Simulation summary

optB88-vdW//rev-vdW-DF2 gives atomic Si adsorbed on Ru/Si-terminated CsCl-type RuSi(110) precovered with 14.4 Si per nm² (slab area 0.97 × 10⁻¹⁴ cm² per cell) (remark: the same calculation in rev-vdW-DF2 missed its lab check on clean surfaces; the surface itself rearranges; an adsorbed state may be short-lived) a formation energy (against SiH4(g) and H2(g)) of -0.04 eV and a change in adsorption energy from the clean surface (positive if weaker) of -0.09 eV.
HSE06 gives an Al vacancy near the interface of Si3N4 on the polar faces of Al0.25Ga0.75N (3.2 Å into the Al0.25Ga0.75N from interface 1, the metal face, (0001), of Al0.25Ga0.75N against Si3N4, at a site bonded to 4 N, Fermi level at the VBM of Al0.25Ga0.75N, against fcc Al) (remark: one site in one model; a hybrid's energy for a metal is a doubtful reference; not checked against measurements) a formation energy (charge 0) of 9.35 eV.
r2SCAN+rVV10//rev-vdW-DF2 gives CHCN adsorbed on Al-terminated NiAl(100) (remark: the same calculation in rev-vdW-DF2 missed its lab check) a formation energy (against CH4(g), NH3(g) and H2(g)) of 2.24 eV.
HISS predicts that carbon substituted for silicon near the interface of SiO2 with the (11-20) face of 4H-SiC (2.0 Å into the amorphous SiO2 from interface 2, at a site bonded to 1 C + 3 O, Fermi level at the VBM of 4H-SiC, against graphite and Si) (remark: one site in one model; includes a wider rearrangement of the stack; not converged with the cell's size; its depth differs with its charge; not checked against measurements) has a formation energy (charge -1) of 10.45 eV.
optB88-vdW//rev-vdW-DF2 gives CFO adsorbed on Ir(100) (remark: the same calculation in rev-vdW-DF2 missed its lab check) a formation energy (against H2O(g), CH4(g), HF(g) and H2(g)) of 1.17 eV.
RPBE//rev-vdW-DF2 predicts that Ni(CH3CH(CH3)NCHCHNC(CH3)CH3) adsorbed on Al-terminated Ni2Al3(10-11) (remark: the same calculation in rev-vdW-DF2 missed its lab check) has a formation energy (against Ni(s), CH4(g), NH3(g) and H2(g)) of 8.40 eV.
RPBE//rev-vdW-DF2 predicts that Ru(CH3C(CH)C(CH2)CH3)(CO)3 adsorbed on Al/Ru-terminated RuAl(110) (remark: the same calculation in rev-vdW-DF2 missed its lab check) has a formation energy (against Ru(s), CH4(g), H2O(g) and H2(g)) of 11.29 eV.
r2SCAN+rVV10//rev-vdW-DF2 gives CCCC(CF3)O on θ-CuAl2(101), Al/Cu termination (remark: the same calculation in rev-vdW-DF2 missed its lab check; the surface itself rearranges) a formation energy (against CH4(g), H2O(g), HF(g) and H2(g)) of 9.44 eV.